monoclinic Ho2(CO3)(OH)4 in P21/c; r2SCAN+rVV10; me*: 0.65 m₀
orthorhombic TaNpKO6 in Imma; r2SCAN+U; magnetic moment per atom: 0.00 μB/atom
rhombohedral ULa3K3S8 in R-3m; HSE06; computed direct band gap: 2.48 eV
cubic Ga12MnY4 in Im-3m; r2SCAN; saturation magnetic polarisation Js: 0.090 T; P(EF): -12 %
triclinic FeCaP2O7 in P-1; r2SCAN+U; Pugh's ductility index (B/G): 2.18; longitudinal sound velocity: 6.12 km s⁻¹; vt: 3.26 km s⁻¹; average speed of sound: 3.64 km s⁻¹; Debye temperature θD: 480 K; minimum lattice thermal conductivity: 1.4 W/mK
tetragonal BiAuBa2 in P4/mmm; r2SCAN+rVV10; dNN(Ba–Au): 3.59 Å; dNN(Ba–Bi): 3.59 Å
Pd2CuAu4 in C2/m; r2SCAN; ΔHf: -0.10 eV/atom
hexagonal AlAuHf in P-62m; r2SCAN; L*: 77; a*: 2; b* value: -1; CIELAB chroma C*: 2